Computed values

| Formula | Symmetry | Method | Remark | Enthalpy of formation [eV/atom] |
|---|---|---|---|---|
| InIrF6 | R-3 | PBEsol | - | -1.86 |
| LaLuCu<sub>2</sub>O<sub>6</sub> | R32, rhombohedral | SCAN | doubtful: it includes the strain energy of another functional's geometry | -2.25 |